First-principles data

We ran HSE06 ΔSCF on r²SCAN geometries on amorphous In2O3 (no defects, quench #7) (remark: such values missed their lab check; a learned potential made the glass) and found that its offset of the average oxygen 1s minus indium 3d binding-energy difference from the crystalline In2O3 value is -0.18 eV.

We ran LAK ΔSCF on r²SCAN geometries on a-InGaZnO (In:Ga:Zn = 5:1:6) (pristine) (remark: such values missed their lab check; a learned potential made the glass) and found that its shift of the mean BE(O 1s) − BE(In 3d) versus crystalline In2O3, maximum over 7 quenched samples is -0.01 eV, its 1σ scatter of the shift in mean BE(O 1s) − mean BE(In 3d) over 7 quenched structures is 0.03 eV, its Δ⟨BE(O 1s) − BE(Zn 2p)⟩ vs crystalline ZnO, mean of 7 quenched samples is -0.46 eV, its minimum over 7 quenched samples of the change in the average O 1s minus Zn 2p binding-energy separation relative to crystalline ZnO is -0.58 eV, its shift of the mean BE(O 1s) − BE(Zn 2p) versus crystalline ZnO, maximum over 7 quenched samples is -0.36 eV and its 1σ scatter of the shift in mean BE(O 1s) − mean BE(Zn 2p) over 7 quenched structures is 0.08 eV.

When a-InGaZnO (In:Ga:Zn = 10:1:1) (no defects, quench #6) is calculated with r²SCAN ΔSCF (remark: such values missed their lab check; a learned potential made the glass), the offset of the average oxygen 1s minus indium 3d binding-energy difference from the crystalline In2O3 value is -0.07 eV, the average O 1s − Ga 2p core-level binding energy difference minus that of crystalline β-Ga2O3 is -0.58 eV and the offset of the average oxygen 1s minus zinc 2p binding-energy difference from the crystalline ZnO value is -0.52 eV.